gold chloride AuCl (P42/ncm) | r2SCAN+rVV10 | average QTAIM atomic volume of Au 23.1 Å3 | average QTAIM atomic volume of Cl 25.4 Å3
strontium nickel zinc arsenide Sr2Ni3ZnAs4 (P-4m2) | DFT-r2SCAN | average QTAIM atomic volume of Sr 17.2 Å3 | average QTAIM atomic volume of Ni 14.3 Å3 | average QTAIM atomic volume of Zn 14.1 Å3 | average QTAIM atomic volume of As 21.8 Å3
Y3ZrN4 (Cmmm) | DFT-r2SCAN | average QTAIM atomic volume of Y 12.8 Å3 | average QTAIM atomic volume of Zr 11.9 Å3 | average QTAIM atomic volume of N 15.1 Å3
C14H10Br3N5O4 (P-1) | r2SCAN+rVV10 | average QTAIM atomic volume of C 8.8 Å3 | average QTAIM atomic volume of H 3.5 Å3 | average QTAIM atomic volume of O 17.6 Å3 | average QTAIM atomic volume of N 14.4 Å3 | average QTAIM atomic volume of Br 34.3 Å3
Zr-Ti-Pb compound ZrTi6Pb4 (R-3m) | DFT-r2SCAN | average QTAIM atomic volume of Zr 18.3 Å3 | average QTAIM atomic volume of Ti 14.0 Å3 | average QTAIM atomic volume of Pb 30.4 Å3
strontium magnesium zinc germanide Sr2MgZn3Ge4 (P-4m2) | DFT-r2SCAN | average QTAIM atomic volume of Sr 19.2 Å3 | average QTAIM atomic volume of Mg 6.7 Å3 | average QTAIM atomic volume of Zn 17.6 Å3 | average QTAIM atomic volume of Ge 27.8 Å3
Ca-Pd-Ga compound Ca2PdGa3 (P63/mmc) | DFT-r2SCAN | average QTAIM atomic volume of Ca 14.0 Å3 | average QTAIM atomic volume of Pd 24.1 Å3 | average QTAIM atomic volume of Ga 21.5 Å3
C2H7N3O3 (Pna21) | r2SCAN+rVV10 | average QTAIM atomic volume of C 7.7 Å3 | average QTAIM atomic volume of H 2.9 Å3 | average QTAIM atomic volume of O 15.2 Å3 | average QTAIM atomic volume of N 12.7 Å3
Cu2Ga2TeS3 (C2) | DFT-r2SCAN | average QTAIM atomic volume of Cu 14.5 Å3 | average QTAIM atomic volume of Ga 13.8 Å3 | average QTAIM atomic volume of Te 33.7 Å3 | average QTAIM atomic volume of S 24.7 Å3
sodium lithium sulfide NaLiS (P4/nmm) | DFT-r2SCAN | average QTAIM atomic volume of Na 9.7 Å3 | average QTAIM atomic volume of Li 3.4 Å3 | average QTAIM atomic volume of S 39.1 Å3
SrNi2Si (P63/mmc) | DFT-r2SCAN | average QTAIM atomic volume of Sr 19.9 Å3 | average QTAIM atomic volume of Ni 16.9 Å3 | average QTAIM atomic volume of Si 19.5 Å3
Ca2Mn(BO3)2 (C2/m) | r2SCAN+U | average QTAIM atomic volume of Ca 11.7 Å3 | average QTAIM atomic volume of Mn 9.5 Å3 | average QTAIM atomic volume of B 1.5 Å3 | average QTAIM atomic volume of O 13.8 Å3
Ti-Nb-Mo compound Ti3NbMo (C2/m) | DFT-r2SCAN | average QTAIM atomic volume of Ti 13.8 Å3 | average QTAIM atomic volume of Nb 20.5 Å3 | average QTAIM atomic volume of Mo 22.6 Å3
1T-NbSe2 (P-3m1) | r2SCAN+rVV10 | average QTAIM atomic volume of Nb 13.4 Å3 | average QTAIM atomic volume of Se 26.3 Å3
ZnNiFeO(PO4)2 (Pnma) | r2SCAN+U | average QTAIM atomic volume of Zn 10.4 Å3 | average QTAIM atomic volume of Ni 8.2 Å3 | average QTAIM atomic volume of Fe 7.3 Å3 | average QTAIM atomic volume of P 2.8 Å3 | average QTAIM atomic volume of O 13.8 Å3
Zr-Ru-Ir compound Zr6RuIr (I4/mmm) | DFT-r2SCAN | average QTAIM atomic volume of Zr 18.9 Å3 | average QTAIM atomic volume of Ru 22.7 Å3 | average QTAIM atomic volume of Ir 25.7 Å3